Calculated properties

## MnCo3 [P4/mmm]
PET-OMat-S (machine-learned potential) results
elastic modulus C44: 129.8 GPa
Poisson's ratio νH in the Hill approximation: 0.286
longitudinal sound velocity vl (polycrystalline): 5.418 km s⁻¹
polycrystalline shear wave velocity: 2.967 km s⁻¹
Debye temperature ΘD from the average sound velocity: 437.4 K

## ZrTiSi2 [Pmn21], (100) surface, 5.6 Å film
PBE results
work function φ: 3.87 eV

## PdNiSi2 [P2_1/m], neutral missing Pd atom, 32-atom supercell
PBE results
density of states within about 0.4 eV of the Fermi energy: 0.329 states/eV per atom

## Mn3Co3AsP2 [P-62m]
MACE-MPA-0 (machine-learned potential) results
E_f: -0.50 eV per atom

## TiSn2S6 [C2/m]
PET-OMAD-S+D3(BJ) (machine-learned potential) results
bulk modulus B0: 48 GPa

## L10 PtFe [P4/mmm], (110) facet, 5.7 Å thick
MACE-MPA-0 (machine-learned potential) results
E_surf: 2.06 J m-2

## Sc2S2Se [I-4m2]
PBEsol results
atomic volume: 23.5 Å³/atom

## TaSi3C4 [P3m1]
PBEsol results
density of states within about 0.4 eV of the Fermi energy: 0.289 states/eV per atom